Calculations on a surface Co atom (bonded to 9 Co, and to Cl of the adsorbate; 0.1 Å above the adsorbate-free surface's top heavy atom; one of 2 alike) beside intact adsorbed MoO2Cl2 on adsorbate-free Co(0001) (areal coverage of 1.19 per square nanometer) with r2SCAN on r2SCAN+rVV10 geometries (remark: partly dissociated, with a bond stretched by over 18%; at best metastable, as a reacted form is lower) yield a Co Bader charge (ground state) of 0.11 e, a net Bader charge of the core-ionized cobalt atom, core-hole charge included of 0.00 e, a local spin magnetic moment on Co in the ground state of 1.84 Bohr magnetons and a spin moment on the cobalt atom in the core-hole final state of 0.51 Bohr magnetons. With r2SCAN+rVV10, we obtain for Cd_W in tungstenite (WS2) (P63/mmc, hexagonal) a cadmium Bader net charge at a total defect charge of -1 of 0.91 e. With transition-state theory on ωB97M-V//r2SCAN+rVV10, we obtain for bis(cyclopentadienyl)ruthenium adsorbed on 4H-SiC(0001), with one H on each top Si atom (0.98 nm² cell, gas at 10 Pa) (remark: not checked against measurements; on the hexagonally stacked one of this polytype's two terraces) a log10 θ_mol,eq (fractional, non-reactive) at 250 °C of -8.0. Calculations on the Pt(CH3)2/Pt(111) adsorption system with rev-vdW-DF2 yield a shortest bond from adsorbate Pt to surface Pt of 2.57 Å, an intramolecular Pt–C bond length of the adsorbed species of 2.04 Å and an intramolecular C–H bond length of the adsorbed species of 1.10 Å. Calculations on the reaction Ru(Me-amd)2(CO)2* → Ru(Me-amd)(CO)2* + Me-amd* on Ru(10-11) (Me-amd: N,N'-dimethylacetamidinate) with optB88-vdW//rev-vdW-DF2 (remark: this method puts whole depositions too far uphill) yield a reaction energy with each species adsorbed separately of -1.12 eV. With r²SCAN, we obtain for Mn migration by the interstitial mechanism in monoclinic HfO2 (P21/c) (path: the lowest for long-range travel within one plane, charge +3) (remark: a rival form or path lies close; the supercell may bias an open shell's anisotropy; not checked against measurements) a ∂Em/∂ε_biax in the (001) plane, tensile strain positive of -16 meV/% and a strain coefficient of the migration energy under uniaxial tension along [100] of -82 meV/%. Calculations on B_P in In4AsP3 (P-43m, cubic) (chemically ordered alloy, elemental reservoirs (Δμi = 0 for all species)) with r2SCAN+rVV10 with HSE06 band edges (remark: not checked against measurements) yield a midgap formation energy of 3.43 eV and a defect charge state q (EF at midgap) of -1 e. Calculations on BMe3 adsorbed on hydroxylated α-Al2O3(0001), with 15.3 bridging OH per nm² (coverage 0.73 per nm², intact) with rev-vdW-DF2//r2SCAN+rVV10 (remark: not checked against measurements) yield an adsorption energy E_ads (negative = exothermic) of -0.49 eV. Calculations on a F_O-V_Ge pair in tetragonal GeO2 (charge -2, spin 1/2, about Cs symmetry, nucleus: F with 2 Ge at 1.90 to 1.91 Å, part of the defect, 3.97 Å from the atom with the most spin) with HSE06 (remark: in a test radical the isotropic part was over 25% off the all-electron value) yield a principal fluorine-19 hyperfine coupling closest to zero of -1.07 MHz, an intermediate-magnitude principal value of the ¹⁹F hyperfine tensor of -1.33 MHz, a largest-magnitude ¹⁹F HFC tensor principal component of 1.94 MHz and an AFC^core(¹⁹F) of 0.02 MHz. Calculations on a Zn atom (bonded to 4 O at 1.92 to 2.10 Å) in a-Ga-Zn-O (cation ratio Ga:Zn = 1:2) (defect-free, melt-quenched sample 2) with r²SCAN (remark: such values missed their lab check; a learned potential made the glass) yield a C_Q (e²qQ/h) of ⁶⁷Zn of 17.5 MHz and a quadrupolar asymmetry parameter ηQ of 0.43. Calculations on an isolated pair of neutral Ca and V atoms (lowest electronic state found, head-on collision, by centre-of-mass energy) with scalar-relativistic PBE0 (remark: not checked against measurements) yield a minimum interatomic separation R_min in a collision at 1000 eV of 0.4851 Å and a minimum interatomic separation R_min in a collision at 3000 eV of 0.3241 Å. Calculations on N_F in rutile MgF2 (P42/mnm, tetragonal) with G0W0@r2SCAN + r2SCAN relaxation energies (remark: an unsure finite-size correction; a charge may not be stable; the host's gap may be too narrow; not converged with the cell's size; not checked against measurements) yield a (+3/+2) charge transition level above the VBM of 3.48 eV.